Simulation summary

GeSiC(110) surface (I41md), 14.2 Å slab / DFT-LDA (remark: doubtful: the gap is so narrow that the bands may be crossed or inverted) / calculated smallest direct gap 0.121 eV
A15 Mo3Pt, Mo-site Ti, 1-in-24 replacement / GGA-PBEsol / density of states within about 0.4 eV of the Fermi level 0.987 states/eV per atom
NiBiTe (Pmn21), Co substituting for Ni, 1 in 8 / HSE12s / density of states within about 0.4 eV of the Fermi level 0.407 states/eV per atom
TiSiC2 (P-4m2), neutral missing Si atom, supercell size: 32 atoms / r²SCAN / mean outward shift of the defect site's first shell of neighbours 0.361 Å / largest shift of a host atom 0.366 Å
Sn7Ge6Si3 (Pm) / GGA-PBEsol / calculated gap between filled and empty levels 0.000 eV
Ti2CoIrAs2 (P-4m2) / HSE / bulk modulus 190 GPa
TaW4S9Te (R3m), neutral Te-on-W antisite defect (site 1 of 4), 45-atom cell, chemical potentials of the pure elements / PET-OMat-S (machine-learned potential) (remark: doubtful: it includes the strain energy of another functional's geometry) / formation energy 5.64 eV
NaAlSe2(100) surface (I4/mcm), 11.3 Å slab / r²SCAN / calculated smallest direct gap 3.017 eV
CaMn2NAs (Cmcm), neutral Mn-on-As antisite, 30-atom cell / GAM (remark: doubtful: the moment doesn't fit the electron count, so bands are partly filled on this k-mesh) / net spin moment of the cell 5.533 μB / largest spin moment on one atom 3.825 μB
In4GaAs2Sb3 (I-4m2) / vdW-DF2 (remark: doubtful: it includes the strain energy of another functional's geometry) / formation energy -0.08 eV per atom
Mn2Fe(001) surface (C2/c), 7.8 Å slab / GGA-PBEsol / work function 5.08 eV
TaCoNi2(100) surface (I-4m2), 9.1 Å slab / SevenNet-l3i5 (machine-learned potential) / surface energy 2.13 J/m²